crystal & space group & case & method & ionisation energy [eV] \\
\hline
hafnium germanate & Cmmm & (100) surface plane, t_film = 9.9 Å & BLYP & 7.54 \\